{"formula": "nickel monosilicide", "sg": "Pnma", "case": "randomly distributed substitutional Pd on Ni sites, concentration 24% on the nickel sublattice, 12.0 per 100 sites overall", "xc": "GGA-PBEsol", "atomic RMSD from ideal lattice sites [angstrom]": 0.08, "max. principal strain vs. ideal crystal of equal volume, any cell, ±2 % points [%]": 1.7}
{"formula": "nickel monoaluminide", "sg": "Pm3̄m", "case": "randomly distributed substitutional Cl on Ni sites, concentration 12% on the nickel sublattice, 6.1 per 100 sites overall", "xc": "GGA-PBEsol", "remark": "many defects may have changed form on relaxing", "atomic RMSD from ideal lattice sites [angstrom]": 0.28, "max. principal strain vs. ideal crystal of equal volume, any cell, ±2 % points [%]": 2.1}
{"formula": "trinickel aluminide", "sg": "Pm3̄m", "case": "randomly distributed substitutional Al on Ni sites, 2.9 per 100 lattice sites, i.e. 4% of the Ni sublattice, ferromagnetic initialization", "xc": "GGA-PBEsol", "atomic RMSD from ideal lattice sites [angstrom]": 0.07, "max. principal strain vs. ideal crystal of equal volume, any cell, ±2 % points [%]": 1.6}
{"formula": "cobalt disilicide", "sg": "Fm3̄m", "case": "randomly distributed substitutional Pd on Co sites, concentration 36% on the cobalt sublattice, 12.1 per 100 sites overall", "xc": "GGA-PBEsol", "atomic RMSD from ideal lattice sites [angstrom]": 0.12, "max. principal strain vs. ideal crystal of equal volume, any cell, ±2 % points [%]": 0.5}